First-principles data

formula, case, method, adsorbate net charge from Bader charge analysis [e], Δφ on adsorption [eV], top harmonic vibrational frequency of the adsorbed species [cm^-1]
CH3CH2OH adsorbed on CH2CHCH2-precovered Ir(111) with 2.9 CH2CHCH2 per nm², 1.03 nm² cell, rev-vdW-DF2, -0.06, 0.31, 3328